Computed values

According to r2SCAN, Pt₁₂Ga₃Sn [P4/mmm] has a ρ × λ (worst axis) of 24.8 ×10⁻¹⁶ Ω m². According to r²SCAN+U, Mn₄SnH₂Si₄B₂O₁₈ [P1̄] has a manganese 3d occupation number per atom of 5.2, an occupied Mn 3d band center relative to the valence band maximum of -1.97 eV, a tin 5s occupation number per atom of 0.6, an occupied Sn 5s band center relative to the valence band maximum of -8.14 eV, a tin 5p occupation number per atom of 0.9 and an occupied Sn 5p band center relative to the valence band maximum of -5.64 eV. At the HSE06 level, Eu₂ZnVO₂S₂ [P3m1] shows a calculated min. direct gap of 1.12 eV. According to r2SCAN, La₂Ni₂Al [Cmmm] has an average Bader charge of La of 1.23 e, an average Bader charge of Ni of -0.98 e and an average Bader charge of Al of -0.49 e.